Simulation summary

[LDA] AlCu [C2/m, no. 12], (100) slab, 7.6 Å thick (remark: doubtful: it includes the strain energy of another functional's geometry): γ_surf = 1.51 J/m2
[PET-OMat-S (machine-learned potential)] thortveitite-type indium pyrosilicate, (110) slab, 10.4 Å thick: γ_surf = 0.79 J/m2
[PBE] YNi2Si2 [I4/mmm, no. 139], (100) slab, 5.9 Å thick (remark: doubtful: it includes the strain energy of another functional's geometry): γ_surf = 1.82 J/m2
[PBEsol+D3] NaCl-type magnesium selenide, (110) slab, 9.7 Å thick: γ_surf = 1.11 J/m2
[SevenNet-0 (machine-learned potential)] Ga3NO3 [P6_3/m, no. 176], (0001) slab, 7.8 Å thick: γ_surf = 1.00 J/m2
[PBEsol] marcasite-type ruthenium diantimonide, (010) slab, 16.7 Å thick: γ_surf = 1.34 J/m2
[PBE] Fe3Co2Ni [P4/mmm, no. 123], (110) slab, 6.1 Å thick: γ_surf = 2.06 J/m2
[PBE] half-Heusler NbRuSb [F-43m, no. 216], (110) slab, 10.9 Å thick: γ_surf = 1.80 J/m2
[PBEsol] HfZrCN [P21/m], (010) surface, 6.5 Å film: γ_surf = 3.36 J/m2
[PBE] γ-TiCu [P4/nmm, no. 129], (100) slab, 6.3 Å thick: γ_surf = 2.01 J/m2
[LDA] wurtzite gallium(III) antimonide, (11-20) slab, 12.9 Å thick (remark: doubtful: it includes the strain energy of another functional's geometry): γ_surf = 0.58 J/m2
[PET-OMat-S (machine-learned potential)] MnZnOS [P3m1, no. 156], (11-20) slab, 7.3 Å thick: γ_surf = 0.43 J/m2